Within LDA, SnBiSbTe4 [R3m] is found to have a lowest optical phonon at the zone centre (negative if imaginary) of 35.84 cm⁻¹.

ordered AlAs$_{0.25}$Sb$_{0.75}$ [P$\bar{4}$m2] (constrained to the Ga$_{4}$AsSb$_{3}$ lattice) was studied in LDA, where its calculated smallest direct gap equals 0.787 eV.

ordered SrHf$_{0.5}$Ti$_{0.5}$O$_{3}$ [P4/mmm] (under 12 GPa pressure) was studied in PET-OMat-S (machine-learned potential), where its volume equals 12.4 Å³/atom.

ordered Al$_{0.5}$Ga$_{0.5}$As$_{0.5}$P$_{0.5}$ [Pmm2] (+1.2% (010) biaxial strain) was studied in PBE+D3(BJ), where its hole mass (harmonic mean over directions) equals 0.220 m_e.

TaPtAl$_{2}$ [Pmc2$_{1}$] was studied in PBEsol, where its volume equals 15.6 Å³/atom.

HfMo$_{2}$IrO$_{8}$ [C2/m] was studied in PET-OMat-S (machine-learned potential) (remark: without LO-TO splitting), where its highest zone-center phonon equals 712 cm-1.

ordered MoS$_{0.75}$Se$_{1.25}$ [Pm] (-1% uniaxial strain parallel to [100]) was studied in PBE+D3(BJ), where its volume equals 18.8 Å³/atom.

Within PBEsol, CsPbBrCl2 [P4/mmm] (+0.75% uniaxial strain along [001]) is found to have a lattice constant a of 5.613 Å, a lattice constant c of 5.946 Å, a density of 4.351 g/cm³, a mean distance to the nearest neighbour of 3.072 Å, a shortest distance from Cs to its first shell of neighbours of 3.969 Å and a longest distance from Cs to its first shell of neighbours of 4.089 Å.